compound	system	theory	remark	result
amorphous ternary oxide containing gallium and zinc in a mole ratio of 5 to 1	O atom (of a hydroxyl; neighbours Ga at 2.01 Å (which has 5 O), Ga at 2.11 Å (5 O), Zn at 2.19 Å (4 O); H at 0.967 Å; 0.97 Å from the defect) at interstitial H (charge -1; as a hydroxyl; nearest metals Ga at 2.5 Å, Zn at 2.6 Å, Ga at 2.7 Å, Zn at 2.8 Å and Ga at 3.0 Å)	LAK on r2SCAN geometries	such values missed their lab check; a learned potential made the glass; metals trap two of the electrons	C_Q (e²qQ/h) of ¹⁷O -6.64 MHz; ηQ 0.28
amorphous MgSiO₃ network	reaction Si-O + H2 → Si-H + H-O of one molecule with one Si-O bond, for a representative 1.73 Å bond between the Si under attack (bound to 4 O) and the leaving-group O (bound to 2 Si and 1 Mg, at 94° and 158° to the bond)	r2SCAN on r2SCAN+rVV10 geometries	the same calculation in r2SCAN+rVV10 missed its lab check on reaction energies; a learned potential made the glass; other bonds change too; the search is unsure in glasses with a metal	overall reaction energy from the free gas molecule and guest-free glass to the product (negative if downhill) 1.86 eV
elementary step CH₃CH₂OH* ⟶ CH₃CHOH* + H* on a Ru(0001) surface precovered with trimethylenemethane, C(CH2)3, at 2.9 nm⁻²	1.02 nm² cell, tmm: trimethylenemethane	optB88-vdW//rev-vdW-DF2	the same calculation in rev-vdW-DF2 missed its lab check on clean surfaces' barriers; it binds differently on the clean surface	transition-state destabilization relative to the clean surface, both energies referenced to the gas (positive = less stable) 1.26 eV
In-Ga-Zn oxide (amorphous, 1:2:1 metal atomic ratio)	Zn atom (bonded to 4 O; 3.79 Å from the defect) at an O vacancy holding two H (charge +2; as one H on metal and a hydroxyl; the missing O was bonded to 2 In, 1 Ga and 1 Zn; nearest metals Zn at 2.0 Å, In at 2.2 Å, In at 2.3 Å, Ga at 2.5 Å and In at 3.4 Å)	HSE06 on r2SCAN geometries	such values missed their lab check; a learned potential made the glass	nuclear quadrupole coupling constant C_Q of ⁶⁷Zn 40.9 MHz
In-Ga-Zn oxide (amorphous, 5:1:3 metal atomic ratio)	In atom (bonded to 5 O at 2.11 to 2.23 Å), melt-quench model no. 6, without defects	HSE06 on r2SCAN geometries	such values missed their lab check, which had only other elements; a learned potential made the glass; the sign means little, as η is near 1	¹¹⁵In nuclear quadrupole coupling constant (C_Q) 177 MHz
c-SrTiO₃:Cl (Pm-3m) with Cl_O on 2.08% of O sites, 1.0×10²¹ cm⁻³	neutral dopants on a regular lattice, r2SCAN cell of the dopant-free crystal, SOC off	LAK on r2SCAN geometries	not checked against measurements; forms that distort the whole host were lower	Fermi level position above the CBM (pristine host, same electron density, compensating jellium) 0.149 eV
Al(CH₃CH(CH₂)CH₃)Cl₂ adsorbed on Al-terminated Ni₂Al₃(101̄1)	-	rev-vdW-DF2	this method missed its lab check on binding energies	harmonic free energy of adsorption at 10 Pa and 200 °C -1.10 eV; harmonic free energy of adsorption at 10 Pa and 300 °C -0.81 eV; harmonic free energy of adsorption at 10 Pa and 400 °C -0.54 eV
H_i near the a-Al₂O₃/bixbyite In₂O₃(001) interface	2.6 Å into bixbyite In₂O₃ from interface 2, bonded to 1 O in charge state +1 and to 1 In in charge state -1	TASK	one site in one model; one charge is only metastable; the same calculation in HSE06 missed its lab check	+1/0 transition level above the VBM of bixbyite In₂O₃ 4.92 eV; +1/-1 transition level above the VBM of bixbyite In₂O₃ 3.28 eV
wurtzite ZnO with Li on 16.7% of the cation sites and In on 16.7% of the cation sites	stress-free, one quasi-random Zn32Li8In8O48 cell, uniform polarization reversal through the layered hexagonal structure	LDA	the same calculation in r2SCAN+rVV10 missed its lab check; real films switch at far lower fields	homogeneous-switching coercive field from the path's steepest slope, forward 9.1 MV/cm; intrinsic switching field from the maximum slope of the energy path, backward 8.0 MV/cm
In-Ga-Zn oxide (amorphous, 1:1:2 metal atomic ratio)	O atom (neighbours Zn at 1.89 Å (which has 4 O), Zn at 1.96 Å (4 O), In at 2.14 Å (5 O); 2.31 Å from the defect) at an O vacancy (charge +2; the missing O was bonded to 2 In and 2 Zn; nearest metals Zn at 2.3 Å, In at 2.3 Å, In at 2.3 Å, Zn at 2.8 Å and Zn at 3.2 Å)	HSE06 ΔSCF on r2SCAN geometries	not checked against measurements; a learned potential made the glass; without the cell's charged background, about 0.2 eV higher per unit of positive charge	ΔBE(O 1s) relative to the O mean in the defect-free film -0.17 eV
(100) surface of LiF	ligand transfer F* + Si(CH3)4 → CH3* + SiF(CH3)3, which hands CH3 to a top Li atom (originally bonded to 5 F), cell area 1.18 nm²	rev-vdW-DF2//r2SCAN+rVV10	r2SCAN+rVV10 missed its lab check on barriers; a lower path may exist	ΔE‡ relative to the adsorbed state 2.93 eV; energy of the transition state relative to the isolated reactants 2.69 eV; reverse reaction barrier with the products still adsorbed 0.03 eV
*CH₂CCH + *O → *CHCCH + *OH on Ir(100)	-	RPBE//rev-vdW-DF2	-	activation energy relative to the separately adsorbed reactants 1.04 eV